Simulation summary

Q: What does SevenNet-l3i5 (machine-learned potential) give for S substituting for N in Ba2NH (space group P-3m1) (1 in 9)?
A: The substitution energy is -2.75 eV.